Calculated properties

Q: What does DFT-r2SCAN give for an O atom (bonded to 2 Ga and 1 Zn; 2.99 Å from the defect) at interstitial H (charge +1; as a hydroxyl; nearest metals Zn at 2.4 Å, Zn at 2.4 Å, Zn at 2.4 Å, Zn at 2.7 Å and Ga at 2.7 Å) in amorphous gallium zinc oxide with an atomic Ga:Zn ratio of 1:1 (remark: not checked against measurements; a learned potential made the glass; without the cell's charged background, about 0.2 eV higher per unit of positive charge; with the core hole its sign may differ)?
A: The initial-state chemical shift of the O 1s binding energy from its mean in the defect-free film is 0.15 eV and the initial-state O 1s core-level binding energy shift relative to the same atom in the defect-free structure is 0.01 eV.

Q: What does DFT-r2SCAN give for an O atom (bonded to 1 In, 1 Ga and 2 Zn; to 2 In and 2 Zn without the defect; 3.76 Å from the defect) at an O vacancy holding one H (charge -1; as H on metal; the missing O was bonded to 1 In, 1 Ga and 2 Zn; nearest metals Ga at 1.7 Å, Zn at 1.9 Å, In at 2.1 Å, Zn at 2.2 Å and Zn at 3.4 Å) in non-crystalline InGaZnO4 formed by cooling at 270 kelvin per picosecond (remark: not checked against measurements; a learned potential made the glass; metals trap two of the electrons, and in HSE06 such forms are almost never as stable as charge +1; without the cell's charged background, about 0.2 eV higher per unit of positive charge; with the core hole its sign may differ)?
A: The initial-state chemical shift of the O 1s binding energy from its mean in the defect-free film is -0.05 eV and the initial-state O 1s core-level binding energy shift relative to the same atom in the defect-free structure is 0.23 eV.

Task: estimate the DFT-r2SCAN result for an O atom (bonded to 4 In; 3.80 Å from the defect) at an O vacancy (charge 0; the missing O was bonded to 2 In and 1 Ga; nearest metals Ga at 1.6 Å, In at 1.9 Å, In at 2.6 Å, Ga at 3.1 Å and In at 3.6 Å) in amorphous indium gallium oxide with an atomic In:Ga ratio of 2:1 (remark: not checked against measurements; a learned potential made the glass; with the core hole its sign may differ).
Answer: initial-state chemical shift of the O 1s binding energy from its mean in the defect-free film -0.52 eV and initial-state O 1s core-level binding energy shift relative to the same atom in the defect-free structure 0.04 eV

Q: What does DFT-r2SCAN give for an O atom (bonded to 1 Ga and 2 Zn; 3.68 Å from the defect) at an O vacancy (charge 0; the missing O was bonded to 1 Ga and 2 Zn; nearest metals Ga at 1.5 Å, Zn at 1.5 Å, Zn at 2.1 Å, Ga at 3.2 Å and Zn at 3.4 Å) in amorphous gallium zinc oxide with an atomic Ga:Zn ratio of 1:2 (remark: not checked against measurements; a learned potential made the glass; with the core hole its sign may differ)?
A: The initial-state chemical shift of the O 1s binding energy from its mean in the defect-free film is 0.22 eV and the initial-state O 1s core-level binding energy shift relative to the same atom in the defect-free structure is 0.12 eV.